Formula & System & Theory & Remark & E_B(Ru 3d5/2) (E_F = 0, calibrated to one experimental line) [eV] & XPS chemical shift of Ru 3d5/2 from the substrate component [eV] \\
\hline
Ru(0001), with a quarter layer of O in hcp hollows (2×2) & surface Ru atom (bonded to 9 Ru, and to F of the adsorbate; 1.2 Å below the adsorbate-free surface's top heavy atom; one of 3 alike) beside reacted SF6 (split into F3S (with no bond to the surface) and 3 × F (on Ru)), coverage 0.99 per nm² & RPBE ΔSCF on r2SCAN+rVV10 geometries & its lab check passed, but had no case like this; other products may be lower & 280.03 & 0.04 \\